DFT results

Calculations on CN [Pnnm, No. 58] with WC yield a calculated smallest direct gap of 4.754 eV.